DFT results

With PBEsol+SOC, we obtain for cesium scandium manganese iodide (CsScMnI6) (P312) ((0001)-plane biaxial strain: -3%) a maximum atom-resolved spin moment of 4.288 μ_B and a largest magnitude of the atomic orbital moment μL of 0.030 μ_B. Calculations on cubic perovskite TlNiF3 (Pm-3m) ((110)-plane biaxial strain: -1%) with GGA-PBEsol (remark: doubtful: the result may have an error that comes from the set-up or the analysis) yield a maximum atom-resolved spin moment of 1.548 μ_B.